Computed values

Calculations on Au₂Ag₂Ga [P4/mbm] (ε_[110] = -2%, uniaxial) with DFT (r2SCAN) yield a spectral reflectance at 589 nm of 82.28 %, an index of refraction n for 589 nm light of 0.894, an extinction coefficient k at 589 nm of 4.074, an index of refraction n for 193 nm light of 1.132 and an extinction coefficient k at 193 nm of 1.419.
With SevenNet-0 (machine-learned potential), we obtain for ZrTaCoNi₃ [Cm] (Cm ordering, 42% unlike pairs) an average volume per atom of 13.4 Å^3/atom.
With DFT (PBEsol), we obtain for Hf₃NbO₈ [Cmmm] (ε_[001] = -2%, uniaxial) an average volume per atom of 10.5 Å^3/atom.
With optB88-vdW, we obtain for Ta₂Se₅ [Pmmn] a calculated bandgap of 0.64 eV.
With DFT (PBEsol), we obtain for LaAu₃Al₂ [P6/mmm] a formation enthalpy of -0.62 eV per atom.
Calculations on Tl₄SiC₄ [P6₃mc] with DFT (PBEsol) yield a formation enthalpy of 1.39 eV per atom.
With DFT-LDA, we obtain for Ba2LaSbO6 [R-3] (-0.5% biaxial strain in the (0001) plane) an electron effective mass m* of 0.62 mₑ.
Calculations on SnAg₃Au₃In₅ [P3m1] with DFT (r2SCAN) yield a formation enthalpy of -0.05 eV per atom.